{"formula": "Al4TaTi", "sg": "Imma", "case": "Si-on-Al substitution (site 2 of 4), substituted fraction x = 1/16", "xc": "PBE", "average DOS within approximately ±0.4 eV of the Fermi level [states/eV per atom]": 0.485}
{"formula": "MoN2Ta", "sg": "P-3m1", "case": "C-on-N substitution, dopant: C, 12.5%", "xc": "r²SCAN", "average DOS within approximately ±0.4 eV of the Fermi level [states/eV per atom]": 0.337}
{"formula": "S3SeTa3", "sg": "Cm", "xc": "r²SCAN", "average DOS within approximately ±0.4 eV of the Fermi level [states/eV per atom]": 0.414}
{"formula": "Li5Sn2", "sg": "R-3m", "case": "neutral missing Li atom (next to 5 Li and 3 Sn), 28 atoms per supercell", "xc": "PBE+D3(BJ)", "average DOS within approximately ±0.4 eV of the Fermi level [states/eV per atom]": 0.187}
{"formula": "pyrite palladium diselenide", "xc": "PW91", "average DOS within approximately ±0.4 eV of the Fermi level [states/eV per atom]": 0.552}
{"formula": "SeTeZr", "sg": "P-6m2", "case": "As-on-Te substitution, dopant: As, 25%", "xc": "MS2", "remark": "doubtful: the average over energy may be far from the value at the Fermi level itself, and can even change the other way", "average DOS within approximately ±0.4 eV of the Fermi level [states/eV per atom]": 0.487}
{"formula": "H4LaSc", "sg": "R-3m", "case": "neutral missing H atom (4-fold site), 24 atoms per supercell", "xc": "PBE", "average DOS within approximately ±0.4 eV of the Fermi level [states/eV per atom]": 0.376}
{"formula": "C15 Al2Ca", "sg": "Fd-3m", "case": "Pb-on-Al substitution, substituted fraction x = 1/16", "xc": "r²SCAN", "average DOS within approximately ±0.4 eV of the Fermi level [states/eV per atom]": 0.444}
{"formula": "Ir3PdSi4", "sg": "Pm", "xc": "PBE", "average DOS within approximately ±0.4 eV of the Fermi level [states/eV per atom]": 0.235}
{"formula": "I4Sb", "sg": "Imma", "case": "Pb-on-Sb substitution, substituted fraction x = 1/6", "xc": "LDA", "average DOS within approximately ±0.4 eV of the Fermi level [states/eV per atom]": 0.693}
{"formula": "NbMo3S5Se3", "sg": "P3m1", "case": "neutral Se-on-S antisite (site 3 of 5), 36-atom cell", "xc": "PBE+D3(BJ)", "average DOS within approximately ±0.4 eV of the Fermi level [states/eV per atom]": 0.201}
{"formula": "Al5Cu4Fe", "sg": "P4/mmm", "case": "Ni-on-Fe substitution, substituted fraction x = 1/4", "xc": "r²SCAN", "average DOS within approximately ±0.4 eV of the Fermi level [states/eV per atom]": 0.265}